Crystal & Space group & Functional & Remark & Energy of mixing from TiPd3 and ZrPd3 in the P63/mmc structure [meV/atom] \\
\hline
Pd$_{12}$TiZr$_3$ & P$\bar{3}$m1 & optB88-vdW & doubtful: it includes the strain energy of another functional's geometry & 7.072 \\